First-principles data

DFT (PBE) predicts that orthorhombic AlGa2As3 in Imm2 has a volume of 23.6 Å3/atom.
rev-vdW-DF2 predicts that rhombohedral Sb4SeTe5 in R-3m has a volume of 31.7 Å3/atom.
DFT-LDA predicts that VO2F in P4/mmm (on the lattice of NbO2F) has a density of states within about 0.2 eV of the Fermi energy of 0.391 states/eV per atom, a Fermi velocity averaged over the Fermi surface of 2.627 10⁵ m/s and a max. atomic spin moment m_s of 0.002 μB.
r2SCAN meta-GGA predicts that monoclinic Mg5Zn2O7 in C2/m (+1.5% uniaxial strain along [010]) has a harmonic mean of the directional hole effective masses of 2.086 mₑ, an energy difference ΔE with respect to the unstrained lattice of 1.423 meV atom⁻¹ and a uniaxial tensile stress (negative in compression) of 3.154 GPa.
PW91 gives rhombohedral InAlO3 in R-3c an electron effective mass m* of 0.27 mₑ.
DFT (PBE) predicts that HfZrSi2O8 in I-4m2 (+2.4% uniaxial strain along [100], other dimensions held) (remark: doubtful) has an electron effective mass m* of 2.29 mₑ.
r2SCAN meta-GGA predicts that tetragonal Li2MnN2O8 in P4bm has a computed k-mesh bandgap (can be wider than the actual bandgap, values under 0.1 eV given as 0) of 0.33 eV.
PET-MAD-S 1.6 (machine-learned potential) gives orthorhombic ScNbH2 in Pmmm (+3.6% biaxial strain in the (100) plane, other dimensions held) (remark: without LO-TO splitting) a highest phonon wavenumber at q = 0 (without LO–TO splitting) of 1440 1/cm.
DFT (PBE) predicts that rock-salt LiH (-2.4% biaxial strain in the (111) plane) has a computed bandgap energy of 2.95 eV.
HSE06@PBE gives Li6NBr3 in I4/m (-1.5% uniaxial strain along [100]) a computed bandgap energy of 3.37 eV.
DFT (PBEsol) predicts that MgZnO2 in P3m1 (-2.4% biaxial strain in the (0001) plane) has an electron effective mass m* of 0.26 mₑ.
DFT (PBEsol) predicts that triclinic PtSn3P2 in P1 (-1.6% biaxial strain in the (001) plane) has a density of states within about 0.4 eV of the Fermi energy of 0.169 states/eV per atom, an energy difference ΔE with respect to the unstrained lattice of 5.204 meV atom⁻¹ and an average in-plane stress (σ_xx + σ_yy)/2 (tensile > 0) of -2.371 GPa.
GW (G₀W₀@PBEsol) gives Sb2Te2ClI in P3m1 a computed bandgap energy of 0.98 eV.
DFT (PBE) gives orthorhombic Tl5RbCl5Br in Pmmm a unit cell dimension a of 4.657 angstrom, a b of 6.637 angstrom, a lattice parameter c of 13.99 angstrom, a density of 5.242 g cm⁻³, an average nearest-neighbor distance of 3.265 angstrom and a shortest center-to-vertex distance in the Rb coordination polyhedron of 3.318 angstrom.
LAK gives Cd5HgTe6 in C2/m (at 3 GPa) (remark: doubtful) a density of states within about 0.4 eV of the Fermi energy of 0.186 states/eV per atom.
rVV10 gives GeCr2SiSe6 in R3 a density of 4.921 g cm⁻³, an average nearest-neighbor distance of 2.412 angstrom, a unit cell dimension a of 6.384 angstrom, a lattice parameter c of 19.46 angstrom and a ⟨d_NN⟩ (Se site, 3-fold coordination) of 2.534 angstrom.
DFT-LDA predicts that an isolated sheet of BiGaSeTe2 (on the lattice of BiSbSeTe2) has an electron affinity χ of 4.55 eV.
r2SCAN meta-GGA gives orthorhombic Pb3HfNb2O9 in Cmmm (+0.5% biaxial strain in the (001) plane) a density of states within about 0.4 eV of the Fermi energy of 0.306 states/eV per atom, an energy difference ΔE with respect to the unstrained lattice of 0.727 meV atom⁻¹ and an average in-plane stress (σ_xx + σ_yy)/2 (tensile > 0) of 1.843 GPa.
PBE+D3(BJ) predicts that WMoS2Se2 in P-6m2 (+2% uniaxial strain along [1-100], other dimensions held) has a lowest q = 0 optical phonon frequency ν_opt (minus sign if imaginary) of 27.64 1/cm.
PET-OMat-S (machine-learned potential) gives tetragonal Pt2AgZn in P4/mmm an incompressibility of 160 GPa.
GW (G₀W₀@PBE) gives trigonal WMoSe2Te2 in P3m1 (remark: doubtful: the k-points may have missed a band edge, or a crossing of bands) a computed bandgap energy of 0.95 eV.
PET-OMat-S (machine-learned potential) predicts that orthorhombic Cs2Au2Br5Cl in Fmm2 (-1.5% biaxial strain in the (001) plane) has a volume of 36.0 Å3/atom.
r2SCAN meta-GGA predicts that hexagonal MoPt in P-6m2 has a density of states within about 0.2 eV of the Fermi energy of 0.702 states/eV per atom and a Fermi velocity averaged over the Fermi surface of 5.986 10⁵ m/s.
DFT-LDA predicts that an isolated sheet of Ge2AsP (remark: doubtful) has an electron affinity χ of 4.14 eV.